Simulation summary

| Formula | Symmetry | Case | Theory | Remark | Surface energy [J/m2] |
|---|---|---|---|---|---|
| KAgF5 | C2/m | (100) surface, 4.2 Å film | r2SCAN+D3(BJ) | - | 0.2 |
| ZrGa2Al3 | C2/c | (001) surface, film 15.6 angstroms in thickness | r2SCAN+SOC | - | 0.8 |
| Pb3S2Se | P21/m | (010) surface, film 6.3 angstroms in thickness | WC | doubtful: it includes the strain energy of another functional's geometry | 0.5 |
| Ca3AuIn3Ge2 | P-62m | (10-10) surface, 6.3 Å film | optB88-vdW | doubtful: it includes the strain energy of another functional's geometry | 0.9 |
| TaWSi4 | P4/mmm | (110) surface, 11.4 Å film | HSE06 | doubtful: it includes the strain energy of another functional's geometry | 2.6 |
| MgHg2Te3 | Cmc21 | (100) surface, film 6.9 angstroms in thickness | HSE06 | - | 0.1 |
| Sc2NO | C2/c | (001) surface, film 4.4 angstroms in thickness | MACE-MPA-0 (machine-learned potential) | - | 1.0 |
| Y3PTe2 | P-3m1 | (10-10) surface, film 3.6 angstroms in thickness | AM05 | doubtful: it includes the strain energy of another functional's geometry | 1.0 |
| Ba2AuSe | Pmmn | (100) surface, film 9.1 angstroms in thickness | HSEsol | doubtful: it includes the strain energy of another functional's geometry | 0.6 |
| ZrIrCuAl | F-43m | (110) surface, film 4.4 angstroms in thickness | PET-OMat-S (machine-learned potential) | - | 1.4 |
| PdPtGe | P4/nmm | (100) surface, 9.6 Å film | MS-B86bl | doubtful: it includes the strain energy of another functional's geometry | 1.3 |
| Nb4B2SnGe | P-6m2 | (11-20) surface, film 8.2 angstroms in thickness | PBEsol | - | 2.7 |
| YInV2O8 | I-4m2 | (100) surface, film 10.5 angstroms in thickness | HSE06 | - | 0.5 |
| Nb2Ir2In | P4/mbm | (100) surface, film 11.5 angstroms in thickness | BEEF-vdW | - | 2.2 |
| CaTaIr | P4/nmm | (100) surface, film 11.1 angstroms in thickness | PET-MAD-S 1.6 (machine-learned potential) | - | 1.7 |
| CaAgGe2 | P21/m | (010) surface, film 8.5 angstroms in thickness | vdW-DF2 | doubtful: it includes the strain energy of another functional's geometry | 0.5 |
| VFeGa | I4mm | (110) surface, film 6.0 angstroms in thickness | r²SCAN | - | 1.9 |
| CdAlSbSe | R3m | (11-20) surface, film 19.5 angstroms in thickness | r2SCAN+D4 | - | 0.6 |
| Ca3SeC3 | P-6m2 | (11-20) surface, 6.1 Å film | r2SCAN+D3(BJ)-ATM | - | 1.1 |
| AuPb3 | I-42m | (110) surface, film 8.5 angstroms in thickness | HSE06 | doubtful: it includes the strain energy of another functional's geometry | 0.4 |
| TiTaFeCo | F-43m | (110) surface, film 6.3 angstroms in thickness | MACE-MPA-0 (machine-learned potential) | - | 2.1 |
| LaZrSbO6 | P312 | (11-20) surface, film 10.8 angstroms in thickness | r²SCAN | - | 1.3 |
| scheelite-type rubidium perrhenate | - | (001) surface, film 6.5 angstroms in thickness | PBEsol | - | 0.1 |
| ScAu5 | C2/m | (010) surface, 6.1 Å film | HSE06 | doubtful: it includes the strain energy of another functional's geometry | 1.2 |